Simulation summary

[harmonic transition-state theory on rev-vdW-DF2] acac_ad + CH₃OH_ad → Hacac_ad + CH₃O_ad on the (101̄1) surface of Ru, Hacac: acetylacetone (enol), acac: acetylacetonate (remark: this method missed its lab check on barriers): log10 of the forward rate constant in s⁻¹ (200 °C, per site at unit coverages) = 7.9, log10 of the forward rate constant in s⁻¹ (300 °C, per site at unit coverages) = 8.7, log10 of the forward rate constant in s⁻¹ (400 °C, per site at unit coverages) = 9.2, log10 of the backward rate constant in s⁻¹ (300 °C, per site at unit coverages) = 8.6
[harmonic transition-state theory on RPBE//rev-vdW-DF2] the reaction MoCp2Cl* → MoCpCl* + (Cp)* on Mo(110) (remark: further bonds break past the saddle): log10 of the forward rate constant in s⁻¹ (200 °C) = 12.5, log10 of the forward rate constant in s⁻¹ (300 °C) = 12.7, log10 of the forward rate constant in s⁻¹ (400 °C) = 12.8, log10 of the backward rate constant in s⁻¹ (300 °C, per site at unit coverages) = 6.2
[harmonic transition-state theory on RPBE//rev-vdW-DF2] reaction Rh(C2H4)2(Cp)* → Rh(C2H4)(Cp)* + C2H4* on Rh(111) (remark: a lower path, on which other bonds change too, may exist; the reactant is unbound in this method, so this means little): log10 of the forward rate constant in s⁻¹ (200 °C) = -2.1, log10 of the forward rate constant in s⁻¹ (300 °C) = 0.5, log10 of the forward rate constant in s⁻¹ (400 °C) = 2.4